Computed values

Compound & Case & Theory & Remark & Result \\
\hline
α-cristobalite SiO2(101) with 4.9 single silanols per nm² & etch step (*O)TiF3 + HF(g) + H2O(g) → *OH + H2O(g) + TiF4(g) (HF breaking the last Ti-O back bond, with H2O as the proton's relay; once the site has reacted with 2 HF; Ti in place of the reacting Si atom; the site also has a dative bond to *OH), 1.63 nm² cell & rev-vdW-DF2//r2SCAN+rVV10 & r2SCAN+rVV10 missed its lab check on barriers; a higher saddle may lie on the way; the saddle covers only a later part of the step & activation barrier (from an intermediate) 0.60 eV; barrier height relative to the separated reactants -0.67 eV; largest forward energy span between any two states of the reaction profile, including desorption 1.60 eV \\
β-Si3N4(0001) with 6.0 NH2 and 6.0 NH per nm² & reaction N-Hf(NEtMe)3* + N2H4 → N-Hf(NEtMe)2(NHNH2)* + HNEtMe (co-reactant's ligand exchange; following N-H* + Hf(NEtMe)4 → N-Hf(NEtMe)3* + HNEtMe; the grafted Hf is bonded to one NH and one NH2 of the surface), 1.50 nm² cell & HSE06-D3(BJ)//r2SCAN+rVV10 & r2SCAN+rVV10 missed its lab check on barriers; a higher saddle may lie on the way & activation energy from the adsorbed state 1.10 eV; transition state energy with respect to the isolated reactants 0.30 eV; barrier for the back reaction of the adsorbed products 0.60 eV \\
H-covered Si(001)-2×1 & reaction SnCl4(g) + H* → SnCl3* + HCl(g) (exchange with a surface group; the two bonds swap partners) at a surface Si atom, 2.36 nm² cell & r2SCAN+rVV10 & not checked against measurements; a higher saddle may lie on the way; other bonds change too & activation energy from the adsorbed state 1.07 eV; transition state energy with respect to the isolated reactants 0.70 eV; barrier for the back reaction of the adsorbed products 1.28 eV; maximum uphill energy along the full pathway through desorption, from any state to any later one 1.07 eV \\
otherwise H-terminated Si(001)-(2×1) & reaction PH2* + H* → PH* + H2(g) (elimination from an adsorbed fragment; the group's H leaves with the other site's H, and its P atom bonds to that site) at neighbouring atoms of two dimers in one row (Ge-PH2 and Ge-H), 2.36 nm² slab cell & HSE06-D3(BJ)//r2SCAN+rVV10 & not checked against measurements; a spin crossing wasn't calculated & activation barrier 2.17 eV; barrier for the back reaction of the adsorbed products 0.78 eV \\
clean Cu(111) & reaction CF3COOH → O2CCF3* + H*, lateral cell area: 0.88 nm² & optB88-vdW//r2SCAN+rVV10 & r2SCAN+rVV10 missed its lab check on barriers & activation barrier from the adsorbed state 0.54 eV; TS energy relative to separated reactants 0.08 eV \\
amorphous HfO$_2$ with 6.7 OH/nm² & reaction C3H9OSi* + H2O → C3H10OSi + OH* at a full inhibitor layer of (dimethylamino)trimethylsilane (bound by SiMe3(NMe2) + H* → SiC3H9* + C2H7N; 2.5 per nm²), lateral cell area: 1.19 nm² & optB88-vdW//r2SCAN+rVV10 & r2SCAN+rVV10 missed its lab check on layers' densities and losses; one patch of a glass that a learned potential made & activation barrier from the adsorbed state 1.07 eV; TS energy relative to separated reactants 0.12 eV; reaction energy to the adsorbed products, relative to the separated reactants -0.14 eV; ΔE, separated reactants → separated products 0.60 eV; by-product desorption energy 0.74 eV \\